Simulation summary

[a dielectric-dependent hybrid + SOC] interface of LaAlO3 with YAlO3 on a (001) YAlO3 substrate (remark: this method failed a lab check: barrier for electrons): Ec(YAlO3) - Ec(LaAlO3) = 2.611 eV
[a dielectric-dependent hybrid + SOC] interface of β-Ga1.75Al0.25O3 with β-Ga2O3 on a (001) β-Ga1.75Al0.25O3 substrate: Ec(β-Ga2O3) - Ec(β-Ga1.75Al0.25O3) = -0.181 eV, theoretical bandgap of β-Ga1.75Al0.25O3 = 5.297 eV, theoretical bandgap of β-Ga2O3 = 5.102 eV
[HSE06 + SOC] interface of GaSb0.8125As0.1875 with Ga0.375In0.625As on a (110) InP substrate: Ec(In0.625Ga0.375As) - Ec(GaAs0.1875Sb0.8125) = -0.725 eV, Ev(GaAs0.1875Sb0.8125) - Ev(In0.625Ga0.375As) = 0.653 eV, theoretical bandgap of GaSb0.8125As0.1875 = 0.625 eV, theoretical bandgap of Ga0.375In0.625As = 0.553 eV
[a dielectric-dependent hybrid + SOC] interface of β-Ga1.75Al0.25O3 with β-Al1.25In0.5Ga0.25O3 on a (−201) β-Ga2O3 substrate: Ec(β-Al1.25In0.5Ga0.25O3) - Ec(β-Ga1.75Al0.25O3) = 0.459 eV, theoretical bandgap of β-Ga1.75Al0.25O3 = 5.247 eV, theoretical bandgap of β-Al1.25In0.5Ga0.25O3 = 5.586 eV
[HSE06 + SOC] interface of Ga0.625In0.375As with InAs on a (001) In0.6875Al0.3125As substrate: Ec(InAs) - Ec(In0.375Ga0.625As) = -0.139 eV, Ev(In0.375Ga0.625As) - Ev(InAs) = 0.010 eV, theoretical bandgap of Ga0.625In0.375As = 0.447 eV, theoretical bandgap of InAs = 0.318 eV
[HSE06 + SOC] Si0.96875Sn0.03125/Si0.46875Ge0.53125 on Si0.5Ge0.5(001): Ec(Si0.46875Ge0.53125) - Ec(Si0.96875Sn0.03125) = 0.397 eV, Ev(Si0.96875Sn0.03125) - Ev(Si0.46875Ge0.53125) = -0.256 eV, theoretical bandgap of Si0.96875Sn0.03125 = 0.824 eV, theoretical bandgap of Si0.46875Ge0.53125 = 0.965 eV
[HSE06 + SOC] interface of Ga0.4375In0.5625Sb with Al0.125In0.875Sb on a (001) InAs0.3125Sb0.6875 substrate: Ec(In0.875Al0.125Sb) - Ec(In0.5625Ga0.4375Sb) = 0.208 eV, Ev(In0.5625Ga0.4375Sb) - Ev(In0.875Al0.125Sb) = 0.027 eV, theoretical bandgap of Ga0.4375In0.5625Sb = 0.098 eV, theoretical bandgap of Al0.125In0.875Sb = 0.333 eV
[HSE06 + SOC] In0.75Al0.25As0.375P0.625/In0.875Al0.125P on InP(001): Ec(In0.875Al0.125P) - Ec(In0.75Al0.25As0.375P0.625) = 0.012 eV, Ev(In0.75Al0.25As0.375P0.625) - Ev(In0.875Al0.125P) = 0.119 eV, theoretical bandgap of In0.75Al0.25As0.375P0.625 = 1.443 eV, theoretical bandgap of In0.875Al0.125P = 1.573 eV
[HSE06 + SOC] AlAs/Al0.375Ga0.625As0.6875Sb0.3125 on In0.5625Al0.4375P(001): Ec(Al0.375Ga0.625As0.6875Sb0.3125) - Ec(AlAs) = 0.251 eV, Ev(AlAs) - Ev(Al0.375Ga0.625As0.6875Sb0.3125) = -0.822 eV, theoretical bandgap of AlAs = 1.939 eV, theoretical bandgap of Al0.375Ga0.625As0.6875Sb0.3125 = 1.367 eV
[HSE06 + SOC] interface of In0.25Ga0.75As0.0625P0.9375 with AlP0.6875As0.3125 on a (001) GaP substrate: Ec(AlAs0.3125P0.6875) - Ec(In0.25Ga0.75As0.0625P0.9375) = -0.508 eV, Ev(In0.25Ga0.75As0.0625P0.9375) - Ev(AlAs0.3125P0.6875) = 0.486 eV, theoretical bandgap of In0.25Ga0.75As0.0625P0.9375 = 1.964 eV, theoretical bandgap of AlP0.6875As0.3125 = 1.942 eV
[HSE06 + SOC] interface of In0.6875Al0.3125As0.875P0.125 with Al0.625In0.375As on a (001) InP substrate: Ec(In0.375Al0.625As) - Ec(In0.6875Al0.3125As0.875P0.125) = 0.381 eV, Ev(In0.6875Al0.3125As0.875P0.125) - Ev(In0.375Al0.625As) = 0.118 eV, theoretical bandgap of In0.6875Al0.3125As0.875P0.125 = 1.113 eV, theoretical bandgap of Al0.625In0.375As = 1.611 eV
[HSE06 + SOC] interface of Ga0.375In0.625As with Al0.625Ga0.375As0.25Sb0.75 on a (001) InP substrate: Ec(Al0.625Ga0.375As0.25Sb0.75) - Ec(In0.625Ga0.375As) = 1.039 eV, Ev(In0.625Ga0.375As) - Ev(Al0.625Ga0.375As0.25Sb0.75) = -0.373 eV, theoretical bandgap of Ga0.375In0.625As = 0.536 eV, theoretical bandgap of Al0.625Ga0.375As0.25Sb0.75 = 1.202 eV
[HSE06 + SOC] interface of Al0.125Ga0.875As0.375P0.625 with In0.25Al0.6875Ga0.0625As0.375P0.625 on a (001) GaAs substrate: Ec(In0.25Al0.6875Ga0.0625As0.375P0.625) - Ec(Al0.125Ga0.875As0.375P0.625) = -0.095 eV, Ev(Al0.125Ga0.875As0.375P0.625) - Ev(In0.25Al0.6875Ga0.0625As0.375P0.625) = 0.390 eV, theoretical bandgap of Al0.125Ga0.875As0.375P0.625 = 1.717 eV, theoretical bandgap of In0.25Al0.6875Ga0.0625As0.375P0.625 = 2.013 eV
[HSE06 + SOC] interface of Ga0.25Al0.75N with Ga0.125Al0.875N on a (0001) GaN substrate: Ec(Al0.875Ga0.125N) - Ec(Al0.75Ga0.25N) = 0.207 eV, theoretical bandgap of Ga0.25Al0.75N = 4.544 eV, theoretical bandgap of Ga0.125Al0.875N = 4.799 eV
[HSE06 + SOC] AlAs0.3125P0.6875/In0.4375Ga0.5625P on GaAs(001): Ec(In0.4375Ga0.5625P) - Ec(AlAs0.3125P0.6875) = 0.378 eV, Ev(AlAs0.3125P0.6875) - Ev(In0.4375Ga0.5625P) = -0.304 eV, theoretical bandgap of AlAs0.3125P0.6875 = 1.880 eV, theoretical bandgap of In0.4375Ga0.5625P = 1.955 eV
[HSE06 + SOC] interface of In0.375Al0.5625Ga0.0625As0.25Sb0.75 with In0.8125Ga0.1875As0.75Sb0.25 on a (001) GaSb substrate: Ec(In0.8125Ga0.1875As0.75Sb0.25) - Ec(In0.375Al0.5625Ga0.0625As0.25Sb0.75) = -1.049 eV, Ev(In0.375Al0.5625Ga0.0625As0.25Sb0.75) - Ev(In0.8125Ga0.1875As0.75Sb0.25) = 0.107 eV, theoretical bandgap of In0.375Al0.5625Ga0.0625As0.25Sb0.75 = 1.095 eV, theoretical bandgap of In0.8125Ga0.1875As0.75Sb0.25 = 0.153 eV